## BeHgS2 (beryllium mercury sulfide) (Cm)
DFT (PBEsol) results
remark: without LO-TO splitting
top zone-centre optical mode: 555 cm⁻¹

## Sn7Se5Te2 (R-3m), +2.25% shear strain between [11-20] and [0001]
DFT (r2SCAN) results
minimum optical phonon frequency ω_min at the Γ point (imaginary modes negative): -58.64 cm⁻¹